Simulation summary

Na$_4$NiTeO$_6$ in P$\bar{1}$, neutral missing Na atom (site 1 of 5), periodic cell with 48 atoms
functional: PBEsol
total spin moment m$_s$ of the cell: 7 μB
highest spin moment of any atom: 1.533 μB